Calculated properties

Compound  Space group  System  Method  Energy relative to the R3m structure [meV/atom]
6H-SiC  P63mc  started as P63mc  PET-OMAD-S (machine-learned potential)  -0.97